Simulation summary

HSE06 with r²SCAN's spin-orbit shift gives a W0.75Mo0.25Te2/WTe2 heterobilayer a calculated E_g(bottom layer) of 1.14 eV and a calculated E_g(top layer) of 1.22 eV.
HSE06 with r²SCAN's spin-orbit shift gives a CF/SnS2 heterobilayer a calculated E_g(bottom layer) of 2.46 eV and a calculated E_g(top layer) of 4.91 eV.